DFT results

CuAg2Sc3 (space group P-3m1) by PBEsol → V/N 18.5 Å^3/atom